First-principles data

At the r2SCAN-D4/SMD//B3LYP-D4 level, the aqueous transformation of the reactants H2O2 and In(OH)2(NHInF(OH)(H2O))(H2O) into the products InF(OH)(OOH)(H2O) and In(OH)2(NH2)(H2O) (1 molar in pure water, molecules treated as undissociated, explicit solvent omitted) (remark: checked against only a few measurements) shows a Gibbs free energy change for the reaction at 25 °C of 17.1 kJ/mol.

At the rev-vdW-DF2 level, solid Ca(C11H14F6NO3)2 (C11H14F6NO3 has SMILES CCOCCOCCN=C(C=C([O-])C(F)(F)F)C(F)(F)F) (molecular crystal in P21, 4 formula units in the primitive cell, hypothetical structure modelled on the Ba analogue) shows a density of 1.617 g/cm3 and a lattice constant along the unique axis of 14.165 Å.